First-principles data

At the PBE0 level, Tl2PtBr4 in P4/mmm shows a computed band gap of 3.0 eV.

According to HSE06, CsI₄(0 0 1) in P2₁/c (5.1 Å slab) has a computed band gap of 2.9 eV.